Computed values

crystal; method; remark; result
a-Al14Y14Si13.1O40.7N18.3; r2SCAN+rVV10; a learned potential made the glass; "density 3.774 g/cm^3; E-modulus 123 GPa; average cation CN 4.83; average bond distance 2.014 angstrom; E_form -2.73 eV/atom"
a-Si-Mg-Al-Ca-O (cation ratio Si:Mg:Al:Ca = 51:23:21:5); r2SCAN with HSE06's shift; a learned potential made the glass; "calculated optical band gap (Tauc) 6.28 eV; real part of the refractive index at 633 nm 1.587"
amorphous La44Si36Ta13Al7 oxide; a learned potential; -; "density 5.067 g/cm^3; number density (ρN) 68.26 atoms/nm³; average cation coordination 5.706"
amorphous germanium-arsenic-tellurium (39 at.% Ge, 22 at.% As and 39 at.% Te); r2SCAN with HSE06's shift; a learned potential made the glass; real part of the refractive index at 1550 nm 4.691
a-Si0.85N0.15:H (20 at.% H, mass density 2.341 g cm⁻³); r2SCAN with HSE06's shift; "a learned potential made the glass; this method failed a lab check: refractive index"; real part of the refractive index at 633 nm 3.730
a-(Zr0.67Ti0.33)O2; r2SCAN with HSE06's shift; a learned potential made the glass; "calculated optical band gap (Tauc) 4.30 eV; real part of the refractive index at 633 nm 2.260"
amorphous Fe65Ta19B16; DFT (r2SCAN); a learned potential made the glass; "density 10.11 g/cm^3; mean coordination number ⟨r⟩ 12.2; average bond distance 2.575 angstrom; E_form 0.0363 eV/atom"
a-(Hf0.47Si0.31Zr0.22)O2; r2SCAN+rVV10; a learned potential made the glass; "density 6.319 g/cm^3; E-modulus 123 GPa; average cation CN 5.63; average bond distance 2.008 angstrom; E_form -3.44 eV/atom"
a-Sn-In-Si-W-O (cation ratio Sn:In:Si:W = 56:24:12:8); r2SCAN+rVV10; a learned potential made the glass; "density 6.133 g/cm^3; E-modulus 97.7 GPa; average cation CN 5.52; average bond distance 2.034 angstrom; E_form -1.93 eV/atom"
tungsten-molybdenum-silicon metallic glass (45 at.% W, 22 at.% Mo and 33 at.% Si); DFT (r2SCAN); a learned potential made the glass; "density 12.50 g/cm^3; mean coordination number ⟨r⟩ 12.3; average bond distance 2.791 angstrom; E_form 0.0644 eV/atom"
a-Zn-In-Zr-O (cation ratio Zn:In:Zr = 46:39:15); r2SCAN with HSE06's shift; a learned potential made the glass; real part of the refractive index at 633 nm 2.092
amorphous silicon-selenium (41 at.% Si and 59 at.% Se); r2SCAN with HSE06's shift; a learned potential made the glass; real part of the refractive index at 1550 nm 2.240